When an adsorbed OH layer on ZrAl₃(110) (D0₂₃ structure, Al-terminated) (1.47 nm² cell) is calculated with rev-vdW-DF2 (remark: lies above a mixture of thinner and denser layers in rev-vdW-DF2), the work function (4.1 per nm²) is 3.30 eV and the mean Bader charge per adsorbate (4.1 per nm²) is -0.97 e. When a freestanding 0.7 nm thick membrane with (110) surface orientation, made of Nb in No. 229 (3 atomic layers, with 6.4 N atoms/nm² adsorbed in an ordered layer on the top face) is calculated with RPBE on rescaled r²SCAN geometries (remark: this method missed its lab check on elements' work functions), the work function (mean of the top and bottom faces) is 4.36 eV. When a freestanding 0.8 nm thick membrane with (110) surface orientation, made of TiSi₂ in No. 63 (14 atomic layers, both faces Si-terminated and cut 0.40 Å above the next Si layer) is calculated with PBEsol on rescaled r²SCAN geometries (remark: this method missed its lab check on elements' work functions), the work function is 5.08 eV. We ran r2SCAN meta-GGA on a freestanding 3.02 nm thick membrane with (0001) surface orientation, made of MoP in No. 187 (19 atomic layers, both faces Mo-terminated, with 5.5 O atoms/nm² adsorbed in an ordered layer on the top face) (remark: this method missed its lab check on elements' work functions) and found that its work function (mean of the top and bottom faces) is 4.49 eV.